Computed values

r2SCAN run on Ra8Sn3Bi (space group Pm-3m) finished: ρ_calc = 6.08 g/cm3, energy relative to competing phases = 33 meV atom⁻¹, cohesive energy = 2.64 eV per atom, total density of states (TDOS) at EF = 0.37 per eV per atom
r2SCAN+U run on NbV3O4(PO4)4 (space group Pm) finished: ρ_calc = 3.37 g/cm3, energy relative to competing phases = 14 meV atom⁻¹
HSE06 run on Ba2Al3BS8 (space group Pm) finished: calculated band gap = 4.40 eV
HSE06 run on MgPdO3 (space group P-31c) finished: calculated lowest direct bandgap = 2.95 eV
r2SCAN run on Cs12BaSn5I12 (space group P3m1) finished: ρ_calc = 4.01 g/cm3, energy relative to competing phases = 36 meV atom⁻¹, cohesive energy = 2.84 eV per atom, total density of states (TDOS) at EF = 0.08 per eV per atom
PBEsol, with HSE06's band energies run on wurtzite BeTe (space group P63mc), carriers: electrons finished: electron mobility μe along the most favorable axis, from full electron–phonon matrix elements = 280 cm²/Vs, μn in the basal plane of a hexagonal, trigonal or tetragonal structure = 280 cm²/Vs, μe ∥ c in a uniaxial crystal = 80 cm²/Vs, weighted electron mobility μ(m*_DOS/me)^(3/2) = 340 cm²/Vs, electron transport relaxation time τe = 44 fs, magnitude of the thermoelectric power α for electron doping of 10¹⁸ cm⁻³ within that model = 480 μV/K
r2SCAN+rVV10 run on SnWO4 (space group P21/m) finished: net magnetization = 0.00 μB/atom
G₀W₀@r2SCAN run on B2P2O7F2 (space group R-3), gap: G0W0 finished: calculated smallest direct gap from G₀W₀, neglecting the electron–hole interaction = 11.35 eV
r2SCAN, from the Fermi surface run on VCoB3 (space group Cmcm) finished: average unscreened plasma frequency = 3.63 eV
HSE06 run on RuTa2O6 (space group P42/mnm) finished: calculated band gap = 2.20 eV
DD-r2SCANH with spin-orbit coupling run on CdZn2BeTe4 (space group P-4m2) finished: Eg^dir − Eg (DD-r2SCANH) = 0.00 eV
r2SCAN+rVV10 run on Cu3TaTe3S (space group R3m), temperature: 300 finished: c-axis κ_lat at 300 K from first-principles Boltzmann transport (r²SCAN) = 5.11 W m⁻¹ K⁻¹
r2SCAN+rVV10 run on Rb3LiAg2Si3Te9 (space group P213), temperature: 300 finished: κL along the highest-κ direction at 300 K (r2SCAN, BTE) = 0.17 W m⁻¹ K⁻¹, average lattice thermal conductivity κL at 300 K without isotope scattering (Boltzmann transport equation, r2SCAN) = 0.17 W m⁻¹ K⁻¹, four-phonon contribution to the total scattering rate of heat-carrying phonons at 300 K (BTE, r2SCAN) = 17.4 %, phonon MFP at 50% of cumulative κL at 300 K from the Boltzmann transport equation with r2SCAN = 7.4 nm, κL along a at 300 K (BTE, r2SCAN) = 0.17 W m⁻¹ K⁻¹, κ_lat,b (300 K, BTE, r2SCAN) = 0.17 W m⁻¹ K⁻¹
r2SCAN+D4 run on BiAsO2S (space group P21/c) finished: static dielectric constant = 22.4
r2SCAN+rVV10 run on Na6LiSc14As7S14 (space group R3), (3-1-24) surface finished: surface energy σ = 0.80 J/m²
r2SCAN run on α-B2O3 finished: net magnetization = 0.00 μB/atom
r2SCAN run on Ta2Ru4ZnSn (12-38) (space group R-3m) finished: surface energy σ = 2.85 J/m²
strained cells' stresses (r2SCAN) run on rutile-type SiO2, temperature: 300, bands: hse06, carriers: electrons, doping: 19 finished: AMSET input longitudinal modulus = 612 GPa
r2SCAN+rVV10 run on LiGaSiSe4 (space group I-4) finished: bulk modulus B = 34 GPa
r2SCAN+U run on Ni7GeO12 (space group C2) finished: E_f = -1.09 eV per atom
r2SCAN run on CoAlSi6 (space group R-3) finished: calculated band gap = 0.00 eV
TASK run on HgGa2Si6Se2 (space group R-3m) finished: calculated Eg^dir − Eg (TASK) = 0.53 eV
r2SCANh run on K2AgAuS2 (space group P21/c) finished: E_f = -0.87 eV per atom
r2SCAN+rVV10 run on Sc2SiSe (space group I41/amd) finished: net magnetization = 0.00 μB/atom